First-principles data

wurtzite GaN (P63mc), arsenic atom occupying a nitrogen lattice site complexed with an iron atom occupying a gallium lattice site, charge 0, spin 5/2, about C3v symmetry, nucleus: Ga with 4 N at 1.93 to 1.97 Å, 2.89 Å from the atom with the most spin, mean of 3 alike
functional: HSE06
nuclear quadrupole coupling constant (NQCC) of gallium-69: -7.92 MHz
EFG asymmetry parameter η: 0.31
N↑ − N↓ in the atom's Voronoi cell: 0.006 electrons
atomic s spin population ρ_s (PAW sphere): 0.001 electrons
spin-up minus spin-down p occupation in the atom's PAW sphere: 0.001 electrons
d contribution to the site's PAW-sphere spin magnetisation: 0.004 electrons

beta-Ga2O3, lithium atom occupying a gallium lattice site complexed with a titanium atom occupying a gallium lattice site, charge 0, spin 1/2, on the Ga site with 4 O at a mean 1.84 Å and the Ga site with 6 O at a mean 2.00 Å, about C1 symmetry, nucleus: Ga with 4 O at 1.82 to 1.86 Å, 3.3 Å from the atom with the most spin
functional: HSE06
nuclear quadrupole coupling constant (NQCC) of gallium-69: 16.5 MHz
EFG asymmetry parameter η: 0.59
N↑ − N↓ in the atom's Voronoi cell: -0.002 electrons
atomic s spin population ρ_s (PAW sphere): -0.001 electrons
spin-up minus spin-down p occupation in the atom's PAW sphere: -0.002 electrons
d contribution to the site's PAW-sphere spin magnetisation: 0.001 electrons